Computed values

HSEsol gives ZrTiO₄ (110) (space group I4₁md) (9.4 Å film) an EA of 3.87 eV. DD-r2SCANH predicts that a neutral native oxygen interstitial in BaUSi₂O₈ (space group Cmcm) (24-atom cell) has a calculated electronic gap between occupied and empty levels of 2.987 eV and a highest spin magnetic moment among all atomic sites of 1.439 μ_B. PBEsol predicts that the (010) surface of Mg2HfO4 (space group C2/m) (8.2 Å film) has an EA of 2.67 eV. PBEsol predicts that YTiAu₆ (space group Pmm2) has a N(E) within ~0.4 eV of EF of 0.494 states/eV per atom.